gaseous SbHBr2 (name: dibromohydridoantimony) was studied in ωB97M-V without VV10//ωB97X-D3(BJ) (remark: not checked against measurements), where its static isotropic electronic polarizability α_iso equals 13.0 Å^3.
Within ωB97M-V without VV10//ωB97X-D3(BJ), gaseous Ta(NtBu)(OH)2 (name: (tert-butylimido)dihydroxotantalum) (remark: not checked against measurements) is found to have a static isotropic electronic polarizability α_iso of 16.9 Å^3.
gaseous SiEt2Cl2 (name: dichlorodiethylsilane) was studied in ωB97M-V without VV10//ωB97X-D3(BJ) (remark: not checked against measurements), where its static isotropic electronic polarizability α_iso equals 15.1 Å^3.
gaseous B(vinyl)Cl2 (name: dichloro(vinyl)borane) was studied in ωB97M-V without VV10//ωB97X-D3(BJ) (remark: not checked against measurements), where its static isotropic electronic polarizability α_iso equals 10.1 Å^3.
Within ωB97M-V without VV10//ωB97X-D3(BJ), gaseous Si(nPr)Cl (name: chloro(propyl)silicon) (remark: not checked against measurements) is found to have a static isotropic electronic polarizability α_iso of 12.3 Å^3.
Within ωB97M-V without VV10//ωB97X-D3(BJ), gaseous InBr3(C2H4) (name: tribromo(ethylene)indium) (remark: not checked against measurements) is found to have a static isotropic electronic polarizability α_iso of 19.0 Å^3.
Within ωB97M-V without VV10//ωB97X-D3(BJ), gaseous NbCl4(NHMe) (name: tetrachloro(methylamido)niobium) (remark: not checked against measurements) is found to have a static isotropic electronic polarizability α_iso of 19.0 Å^3.
gaseous In(CH2Ph)Cl2 (name: (benzyl)dichloroindium) was studied in ωB97M-V without VV10//ωB97X-D3(BJ) (remark: not checked against measurements), where its static isotropic electronic polarizability α_iso equals 22.0 Å^3.
Within ωB97M-V without VV10//ωB97X-D3(BJ), gaseous GaOI (name: iodooxogallium) (remark: not checked against measurements) is found to have a static isotropic electronic polarizability α_iso of 9.75 Å^3.
gaseous IF5 (name: iodine pentafluoride) was studied in ωB97M-V without VV10//ωB97X-D3(BJ) (remark: not checked against measurements), where its static isotropic electronic polarizability α_iso equals 6.29 Å^3.
Within ωB97M-V without VV10//ωB97X-D3(BJ), gaseous As(O)H2 (name: dihydridooxoarsenic) (remark: not checked against measurements) is found to have a static isotropic electronic polarizability α_iso of 5.73 Å^3.
Within ωB97M-V without VV10//ωB97X-D3(BJ), gaseous Pt(CO)2(NH3) (name: amminedicarbonylplatinum) (remark: not checked against measurements) is found to have a static isotropic electronic polarizability α_iso of 12.0 Å^3.